DFT results

[RS-DDH] Tl2HSBr (P21/m), -1% uniaxial strain along [100]: computed Eg^dir = 2.747 eV
[HSE06 hybrid DFT] SrCaO2 (R-3m), -1.5% biaxial strain in the (11-20) plane: computed Eg^dir = 5.130 eV